Calculated properties

Calculations on interstitial Na in BN [F-43m] with HSE06 hybrid DFT yield a distance from the Na atom to its nearest neighbour, B (charge 0) of 1.79 Å.